First-principles data

PBEsol predicts that MoFeB₂ (Pmc2₁) (+2% isotropic strain within the (100) plane) has a magnetic moment of 0.36 μB/atom.
PBE gives double perovskite Na₂LiAlH₆ (uniaxially strained by +2% along [110]) an average high-frequency dielectric constant of 3.631 and a zero-frequency electronic refractive index (directional average) of 1.906.
PBE+D3(BJ) predicts that HfZrS₄ (P3̄m1) (uniaxial [11̄00] strain of -2.4%, laterally clamped) has a theoretical E_gap of 0.60 eV.
PBEsol gives hafnium silicate (Cmmm) (under an applied pressure of 1.5 GPa) a lattice constant a of 6.318 angstrom, a lattice parameter b of 6.487 angstrom, a c of 2.940 angstrom, a density of 7.457 g/cc, an average nearest-neighbor distance ⟨dNN⟩ of 1.844 angstrom and a min. Si–1NN distance of 1.764 angstrom. In experiments on HfSiO4 (tetragonal, I41/amd) at ambient pressure, the density is 7 g/cm³ (298 K).